Q: What does r²SCAN ΔSCF on r²SCAN+rVV10 geometries give for a C atom (in C7H12HfNO; bonded to H, 2 C and Hf; one of 5 alike) of the adsorbed product of the step O-Hf(C5H5)(NMe2)2* + H2O → O-Hf(C5H5)(NMe2)(OH)* + HNMe2 (earlier: HfCp(NMe2)3 binds at O-H and loses NMe2 as HNMe2) on hydroxylated hexagonal La2O3(0001), with 10.0 OH per nm² (coverage 0.83 per nm²) (remark: not checked against measurements; one of several forms of this termination; the surface is metastable, as it has a lower form; the product may have lower forms)?
A: The initial-state part of the C 1s shift (relative to C bonded to H, 2 C and Hf in gaseous HfCp(NMe2)3) is -0.73 eV.

Task: estimate the r²SCAN ΔSCF on r²SCAN+rVV10 geometries result for a C atom (bonded to O, and to 2 N of the surface) of intact adsorbed CO on pristine β-Si3N4(10-10) (at a coverage of 0.76/nm²) (remark: not checked against measurements; a bond of the surface opens).
Answer: initial-state contribution to the C 1s core-level shift relative to C bonded to O in gas-phase CO 1.94 eV